First-principles data

Compound, System, Theory, Remark, Result
"H_i defect in amorphous In-Ga oxide, cation ratio In:Ga = 1:5", "arithmetic mean of 4 sites, each with 1 In and 2 Ga adjacent to the hydroxyl group's O atom", HSE06, a learned potential made the glass; not checked against measurements, "lowest single-hop barrier for proton transfer to another O, charge +1 0.98 eV"
"H_i defect in amorphous In-Ga oxide, cation ratio In:Ga = 1:1", averaged across sites, DD-PBE0, a learned potential made the glass; not checked against measurements; in r2SCAN it would probably ionise first at some sites, "minimum single-hop migration barrier of H among metal sites, q = -1 0.85 eV"
interstitial H in amorphous InGaZnO4, mean over 4 sites with 2 In around the site, HSE06, a learned potential made the glass; not checked against measurements; in r2SCAN it would probably ionise first at some sites; a larger cell would probably lower r2SCAN's barrier at most sites, "smallest single-jump barrier for metal-bonded H to form a hydroxyl group, charge state -1 1.08 eV"
an O vacancy holding two H in amorphous In-Ga-Zn oxide (In:Ga:Zn = 2:1:2), mean over sites, HSE06 (relaxed in HSE06), a learned potential made the glass; not checked against measurements; a larger cell would probably lower r2SCAN's barrier at some sites, "metal-to-oxygen transfer barrier for one of two metal-bound H (lowest single hop, giving M–H and OH, charge state 0) 1.27 eV; lowest one-step barrier height ΔE‡ for converting a pair of M–H species to H₂ (q = 0) 1.60 eV"
an O vacancy holding two H in amorphous In-Ga-Zn oxide (In:Ga:Zn = 10:1:1), mean over sites, DD-PBE0, a learned potential made the glass; not checked against measurements; a larger cell would probably lower r2SCAN's barrier at most sites, lowest one-step barrier height ΔE‡ for converting a pair of M–H species to H₂ (q = 0) 1.36 eV
H interstitial in amorphous In-Ga-Zn-O (In:Ga:Zn = 2:2:1), averaged across sites, HISS, a learned potential made the glass; not checked against measurements; only 11 of 32 sites gave a value; in r2SCAN it would probably ionise first at some sites; a larger cell would probably lower r2SCAN's barrier at most sites, "smallest single-jump barrier for metal-bonded H to form a hydroxyl group, charge state -1 1.44 eV"
O vacancy holding two H in amorphous In-Zn oxide (In:Zn = 1:3), averaged across sites, DD-PBE0, a learned potential made the glass; not checked against measurements, "minimum single-hop migration barrier of H among metal sites, q = 0 0.60 eV"
H interstitial in amorphous In-Ga-Zn-O (In:Ga:Zn = 4:2:3), averaged across sites, HISS, a learned potential made the glass; not checked against measurements; only 10 of 24 sites gave a value; a larger cell would probably lower r2SCAN's barrier at most sites, "smallest single-jump barrier for metal-bonded H to form a hydroxyl group, charge state -1 1.39 eV"
interstitial H₂ molecule in a-InGaO with In:Ga = 2:1, mean over sites next to voids, HSE06, a learned potential made the glass; not checked against measurements, minimum ΔE‡ for H₂ → M–H + OH in one hop (charge state 0) 0.71 eV; E_mig of the lowest-barrier single jump of H₂ at q = 0 1.19 eV
H_O in a-GaZnO (Ga:Zn = 1:1), averaged across sites, HSE06, a learned potential made the glass; not checked against measurements, "smallest single-jump barrier for metal-bonded H to form a hydroxyl group, charge state +1 1.46 eV; minimum single-hop migration barrier of H among metal sites, q = +1 1.92 eV"
interstitial H₂ molecule in a-InZnO with In:Zn = 1:5, mean over sites next to voids, r²SCAN, a learned potential made the glass; not checked against measurements, minimum ΔE‡ for H₂ → M–H + OH in one hop (charge state 0) 0.48 eV; E_mig of the lowest-barrier single jump of H₂ at q = 0 0.71 eV
O vacancy holding two H in amorphous In-Ga-Zn oxide (In:Ga:Zn = 5:1:6), averaged across sites, HISS, a learned potential made the glass; not checked against measurements; a larger cell would probably lower r2SCAN's barrier at some sites, "metal-to-oxygen transfer barrier for one of two metal-bound H (lowest single hop, giving M–H and OH, charge state 0) 1.51 eV; lowest one-step barrier height ΔE‡ for converting a pair of M–H species to H₂ (q = 0) 1.71 eV"
interstitial H in amorphous In-Ga-Zn oxide (In:Ga:Zn = 1:3:2), mean over sites, HSE06 (relaxed in HSE06), a learned potential made the glass; not checked against measurements; in r2SCAN it would probably ionise first at some sites; a larger cell would probably lower r2SCAN's barrier at some sites, "smallest single-jump barrier for metal-bonded H to form a hydroxyl group, charge state -1 1.10 eV"
O vacancy holding two H in amorphous Ga-Zn oxide (Ga:Zn = 2:1), "N = 3 sites, environment 2 Ga + 1 Zn, mean", HSE06, a learned potential made the glass; not checked against measurements, "minimum single-hop migration barrier of H among metal sites, q = 0 0.78 eV; metal-to-oxygen transfer barrier for one of two metal-bound H (lowest single hop, giving M–H and OH, charge state 0) 1.83 eV"
O vacancy holding two H in amorphous In-Ga-Zn oxide (In:Ga:Zn = 1:2:1), averaged across sites, DD-PBE0, a learned potential made the glass; not checked against measurements, "metal-to-oxygen transfer barrier for one of two metal-bound H (lowest single hop, giving M–H and OH, charge state 0) 1.21 eV; minimum single-hop migration barrier of H among metal sites, q = 0 0.68 eV"
H_O in a-InZnO (In:Zn = 5:1), "3-In environment, 3-site mean", HSE06, a learned potential made the glass; not checked against measurements; in r2SCAN it would probably ionise first at most sites, "minimum single-hop migration barrier of H among metal sites, q = +1 1.23 eV"